{"formula": "Cl substituting for Al at the metastable form of the coincidence interface of Al-terminated θ-CuAl2(001) with N-terminated WC-type TaN(0001)", "case": "substituting for Al 1.7 Å from the interface plane, one solute atom per 1.08 nm², matched at 3:15 surface cells, rotated by 15°, TaN strained by 0.1% and -3.7%", "xc": "r²SCAN", "remark": "not checked against measurements; an idealized interface, with no sites tried inside the TaN; the clean interface may be only metastable; may depend strongly on the coverage; a lower structure may exist; the solute relaxes over 1 Å off that site", "segregation energy relative to a substitutional site in bulk CuAl2 (negative = favorable segregation) [eV]": -0.62}